1. SiH₄ on the bare cobalt (0001) surface, coverage 1.19 per nm², reacted: split into SiH3 (on Co) and H (on Co), 1 Si-H bond opened: vdW-DF2 shortest bond from adsorbate Si to surface Co 2.29 Å
2. gaseous B(NH2)2⁺, singlet, cation of: diamidoboron: ωB97X-D3(BJ) B-N distance (center to ligand) 1.333 Å, N-B-N angle 180 degrees
3. initially bare NiAl(110), after adsorbing 1.1 F per nm², reaction F(g) → F(surface), 0.92 nm² cell: r2SCAN+rVV10 (remark: this method missed its lab check) mean reaction energy (from zero up to this coverage) -4.66 eV
4. fluorine atom adsorbed on the clean (110) facet of GaSb, coverage 0.63 per nm²: rev-vdW-DF2//r2SCAN+rVV10 (remark: the same calculation in r2SCAN+rVV10 missed its lab check; a self-trapped state could be lower; the gap nearly closes, so it's sensitive to the cell and method) adsorption energy (negative if bound) -4.26 eV, adsorption energy (against half a free F2 molecule) -3.08 eV